DFT results

Calculations on LaRh3Ga2 in P6/mmm with LDA yield a density of states N(E) averaged over approximately E$_F$ ± 0.4 eV of 0.516 states/eV per atom.

With r2SCAN, we obtain for a neutral vacant oxygen site (6-fold site) in MoCa$_6$O$_8$ in Fm$\bar{3}$m, no. 225 (30 atoms per supercell) a density of states N(E) averaged over approximately E$_F$ ± 0.4 eV of 0.239 states/eV per atom, a DOS spin polarization near E$_F$ of 100 %, a M$_{tot}$ per cell of 4 μ_B and a largest local spin magnetic moment μ$_{spin}$ of 1.541 μ_B.

With TM, we obtain for PbCdAsSb in I2$_1$2$_1$2$_1$, no. 24 a density of states N(E) averaged over approximately E$_F$ ± 0.4 eV of 0.180 states/eV per atom.

Calculations on Hf substituting for V in V4Cr3Ir in P4/mmm (1 in 16) with r2SCAN yield a density of states N(E) averaged over approximately E$_F$ ± 0.4 eV of 0.592 states/eV per atom.

Calculations on a zirconium atom occupying a neptunium lattice site in C15 Ir$_2$Np (1 in every 8 substituted) with PBEsol yield a density of states N(E) averaged over approximately E$_F$ ± 0.4 eV of 1.991 states/eV per atom, a DOS spin polarization near E$_F$ of 58.70 %, a M$_{tot}$ per cell of 22.35 μ_B and a largest local spin magnetic moment μ$_{spin}$ of 3.117 μ_B.

Calculations on a neutral N vacancy (next to 6 La) in La3Ni2N3P2 in I4/mmm (50-atom cell) with r2SCAN+rVV10 yield a density of states N(E) averaged over approximately E$_F$ ± 0.4 eV of 0.271 states/eV per atom, a DOS spin polarization near E$_F$ of -3.56 %, a M$_{tot}$ per cell of 0.991 μ_B and a largest local spin magnetic moment μ$_{spin}$ of 0.034 μ_B.

With HSEsol, we obtain for Sb substituting for Si (5-fold site) in Ba2Al4Si3Ge in C222 (1 in 9) a density of states N(E) averaged over approximately E$_F$ ± 0.4 eV of 0.293 states/eV per atom.

Calculations on a neutral vacant hafnium site (12-fold site) in Hf$_3$PTe$_3$ in P2$_1$/m, no. 11 (28 atoms per supercell) with HSE06 yield a density of states N(E) averaged over approximately E$_F$ ± 0.4 eV of 0.310 states/eV per atom.

Calculations on SnGe$_8$C in Cm, no. 8 with BLYP yield a density of states N(E) averaged over approximately E$_F$ ± 0.4 eV of 0.094 states/eV per atom.

With PBEsol, we obtain for a niobium atom occupying a titanium lattice site (site 2 of 2) in Al$_5$MoTi$_2$ in P4/mmm, no. 123 (1 in every 8 substituted) a density of states N(E) averaged over approximately E$_F$ ± 0.4 eV of 0.705 states/eV per atom.

Calculations on a hafnium atom occupying a tungsten lattice site (next to 4 Ta and 4 W) in W$_5$Ta$_2$ in R$\bar{3}$m, no. 166 (1 in every 20 substituted) with AM05 yield a density of states N(E) averaged over approximately E$_F$ ± 0.4 eV of 0.501 states/eV per atom.

With HSE06, we obtain for Bi$_2$RhCa in P4/nmm, no. 129 a density of states N(E) averaged over approximately E$_F$ ± 0.4 eV of 0.493 states/eV per atom.

With r2SCAN, we obtain for a neutral vacant yttrium site (11-fold site) in Bi$_2$PdY$_6$ in P31m, no. 157 (27 atoms per supercell) a density of states N(E) averaged over approximately E$_F$ ± 0.4 eV of 1.064 states/eV per atom.

With HSE06, we obtain for neutral calcium on the silver site (next to 5 Ag, 3 Ca and 4 Zn) in Zn$_5$Ag$_5$Ca$_2$ in Pmmm, no. 47 (24 atoms per supercell) a density of states N(E) averaged over approximately E$_F$ ± 0.4 eV of 0.361 states/eV per atom.

With PBEsol, we obtain for O substituting for N in Na3N in Pm-3m (1 in 8) a density of states N(E) averaged over approximately E$_F$ ± 0.4 eV of 0.224 states/eV per atom.

Calculations on a strontium atom occupying a barium lattice site in Ag$_2$BaSb$_2$ in Cmme, no. 67 (1 in every 6 substituted) with WC yield a density of states N(E) averaged over approximately E$_F$ ± 0.4 eV of 0.312 states/eV per atom.